DFT results

[RPBE on r2SCAN geometries] Si on Ta's site in amorphous Ta4N5, mean over sites (remark: not checked against measurements; a learned potential made the glass; some hops differ from the host atom's; sites were chosen for an easy hop of the host's atom): binding energy with an adjacent tantalum vacancy, positive when binding is favorable = 0.21 eV, vacancy-hop activation energy relative to Ta self-diffusion (migration barrier difference minus binding energy) = -0.57 eV
[r²SCAN] Si3N4 (space group P63/m, No. 176), β-Si3N4-type structure, in hydrostatic tension: elastic strain energy per atom at an average linear strain of 12% = 764.2 meV per atom, elastic strain energy per atom at an average linear strain of 13% = 871.0 meV per atom, elastic strain energy per atom at an average linear strain of 13.5% = 924.9 meV per atom